Calculated properties

Crystal; Symmetry; Theory; Result
InAg₈Au₂Sb; C2/m; HSE03; V/N 18.6 Å³ per atom
SnGe₅Si₂; Cmm2; HSE03; calculated lowest direct bandgap 0.424 eV
Rh2AgCu3; P4/mmm; DFT-r2SCAN; "DOS within ~0.2 eV of EF 0.809 states/eV per atom; spin polarization P close to the Fermi level -45.02 %; highest spin magnetic moment among all atomic sites 0.702 μB; directionally averaged bare plasma frequency 6.033 eV; intraband plasma frequency ωp (E ∥ ab) 6.275 eV; Drude plasma energy ħω_p along the c axis 5.516 eV"
La2Zn3NiAl2; P3m1; PBEsol+DMFT; "largest long-lived d-shell local moment in the paramagnetic state 0.085 μB; maximum short-time (τ = 0) d-shell moment 0.976 μB; quasi-particle mass in units of the bare band mass 1.083"